crystal	symmetry	system	theory	result
Ta3MoZn8	P3m1, no. 156	Ga incorporated on the Zn sublattice (site 1 of 4), 1-in-24 replacement	HISS	density of states within about 0.4 eV of the Fermi level 0.253 states/eV per atom
Sc2Bi3SbTe9	P1, no. 1	neutral vacant Te site (site 6 of 9), 30-atom host supercell, chemical potentials taken from the elemental phases	r²SCAN+D3(BJ)	defect formation energy 2.15 eV